Simulation summary

Ta4Nb2C5 (C2/m), dilute Cr solute by DFT (PBEsol) => solution energy of Cr on the Ta site 0.70 eV, ΔH_sol(Cr on Ta site) at saturation 0.84 eV, volume change per Cr atom substituting for Ta -3.2 Å^3